At the DFT-PBEsol level, In2Ga3BAl2P8 in #6 shows a calculated band gap E_g of 0.68 eV.
When bulk GaP (zincblende, F-43m) is measured, the band gap is 2.25 eV (300 K). According to HSE06@PBE, a (110)-oriented cubic gallium monophosphide surface (17.3 Å thick film) has a calculated band gap E_g of 1.71 eV.
At the DFT-PBEsol level, the (11-20) surface of ZrWC2 in P-6m2 (9.1 Å film) shows a mean nearest-neighbour distance of 2.125 Å, a slab thickness between the outermost nuclei of 7.915 Å and a shortest interatomic distance of 1.983 Å.
At the DFT (LDA) level, a (0001)-oriented dititanium trioxide surface in #167 (4.6 Å thick film) shows a mean nearest-neighbour distance of 1.852 Å, a slab thickness between the outermost nuclei of 2.731 Å and a shortest interatomic distance of 1.818 Å.
At the DFT-PBEsol level, InAlN2 in #156 shows an average volume per atom of 12.9 Å3/atom.
At the PET-MAD-S 1.6 (machine-learned potential) level, the (001) surface of RuRh in C2/m (13.8 Å film) shows a surface energy of 2.69 J/m2.
At the DFT-PBE level, a neutral Ir vacancy in TiIrSi in Pnma (24-atom cell, from the pure elements) (remark: doubtful: it includes the strain energy of another functional's geometry) shows an E_f of 2.75 eV.
At the PET-OMat-S (machine-learned potential) level, Sc3In3Y2N8 in Pm shows a Hill-averaged shear modulus G_H of 104.2 GPa, a modulus of elasticity (Hill average) of 257.7 GPa, a maximum phonon frequency at Γ (simulation cell) of 595.5 cm⁻¹, an E_mix (ref. Sc3YN4 and In3YN4, both P21/m) of 35.50 meV atom⁻¹, a Poisson's ratio (Voigt–Reuss–Hill average) of 0.236 and a longitudinal sound velocity v_l (polycrystalline) of 6.991 km s⁻¹.